We ran r2SCAN meta-GGA on CoB (Pnma) (+0.75% biaxial strain in the (100) plane) and found that its maximum first-shell bond length around boron is 2.130 Å and its strain perpendicular to the (100) plane is -0.775 %. We ran r2SCAN meta-GGA on Nb<sub>5</sub>B<sub>6</sub> (Cmmm) (ε_[010] = +0.5%, uniaxial) and found that its maximum first-shell bond length around boron is 1.882 Å and its average transverse strain is -0.104 %. When ordered K<sub>2</sub>Na<sub>0.5</sub>Li<sub>0.5</sub>BP<sub>2</sub> (Cm) (at a pressure of 3 GPa) is calculated with r2SCAN meta-GGA, the maximum first-shell bond length around boron is 1.757 Å and the ΔV/V<sub>0</sub> is -9.840 %. We ran r2SCAN meta-GGA on FeCoNi<sub>6</sub>B<sub>4</sub> (Amm2) (at a pressure of 12 GPa) and found that its maximum first-shell bond length around boron is 2.151 Å and its ΔV/V<sub>0</sub> is -4.162 %.